First-principles data

## Na2MnF6 (space group P-31m), spin polarisation off
DFT (PBEsol) results
average volume per atom: 12 A^3/atom

## InTaNi2 (space group P4/mmm)
DFT (r2SCAN) results
average DOS within approximately ±0.2 eV of the Fermi level: 0.513 states/eV per atom
average band velocity magnitude at E_F: 4.213 10⁵ m/s
G_Hill: 53.79 GPa
aggregate Young's modulus Y (VRH): 144.8 GPa
elastic tensor component C11: 216.9 GPa
elastic tensor component C12: 147.3 GPa

## InGa6Sb3As4 (space group R3m)
SevenNet-l3i5 (machine-learned potential) results
lowest optical phonon frequency at Γ (imaginary shown as negative): 23.15 cm-1

## Mo2Pt3 (space group P3m1), at 12 GPa
DFT-LDA results
average DOS within approximately ±0.2 eV of the Fermi level: 0.823 states/eV per atom

## SnTi3S8 (space group R-3m)
rev-vdW-DF2 results
E_form: -1.2 eV atom⁻¹

## Li3MgIn4 (space group P-4m2)
DFT (PBEsol) results
average DOS within approximately ±0.2 eV of the Fermi level: 0.373 states/eV per atom

## ordered In0.5Ga0.5S0.25Te0.75 (space group P3m1)
HSE06+D3(BJ) results
remark: doubtful: it includes the strain energy of another functional's geometry
E_form: -0.4 eV atom⁻¹

## Sr2Cr3As2O2 (space group I4/mmm), no spin
DFT (r2SCAN) results
remark: doubtful: it includes the strain energy of another functional's geometry
E − E(FM start): 952.8 meV per Cr atom

## C14H24Sn2 (space group C2/m)
r2SCAN+rVV10+SOC results
remark: doubtful
reciprocal of the direction-averaged inverse hole effective mass: 2.880 mₑ

## SrScAgTe3 (space group Cmcm)
DFT (PBEsol) results
lowest optical phonon frequency at Γ (imaginary shown as negative): 37.22 cm-1

## ordered Mg0.5Hg0.5SnSe2 (space group Imma), 46% unlike-species pairs, Imma ordering
DFT (r2SCAN) results
average DOS within approximately ±0.4 eV of the Fermi level: 0.202 states/eV per atom
energy per atom referenced to the P2/m atomic arrangement: 0.413 meV atom⁻¹

## Co3Cu (space group Pmmn)
EAM (force field) results
Debye temperature from elastic constants: 404.2 K